DFT results

r2SCAN+rVV10 gives Ni(001) on LaInO3(010) (orthorhombic perovskite structure) an interlayer distance at the interface of 1.59 Å.
r2SCAN+rVV10 predicts that NiAl (110) deposited on PtCoO₂ (112̄0) has an interlayer distance at the interface of 1.88 Å.
r2SCAN+rVV10 predicts that Fe(110) on TaN-ended Ta2N(−12−11) (ε-Fe2N structure) has an interlayer distance at the interface of 2.07 Å.
r2SCAN+rVV10 gives In(101) on LaPO4(001) (monazite structure) an interlayer distance at the interface of 2.27 Å.
r2SCAN+rVV10 gives Cu (001) deposited on InTaO₄ (010) an interlayer distance at the interface of 1.84 Å.
r2SCAN+rVV10 predicts that Co (0001) deposited on AlF₃ (011̄2) has an interlayer distance at the interface of 2.10 Å.
r2SCAN+rVV10 gives Ag (111) deposited on B-terminated MgB₂ (0001) an interlayer distance at the interface of 2.07 Å.
r2SCAN+rVV10 predicts that Ag (001) deposited on SrO (001) has an interlayer distance at the interface of 2.75 Å.
r2SCAN+rVV10 gives Ag (111) deposited on LiYF₄ (112) an interlayer distance at the interface of 2.43 Å.
r2SCAN+rVV10 predicts that Y (0001) deposited on Al-terminated V₂AlC (0001) has an interlayer distance at the interface of 2.48 Å.
r2SCAN+rVV10 gives W (110) deposited on Y₂SiO₅ (001) an interlayer distance at the interface of 2.31 Å.
r2SCAN+rVV10 gives Y (0001) deposited on Sc₂O₃ (110) an interlayer distance at the interface of 1.81 Å.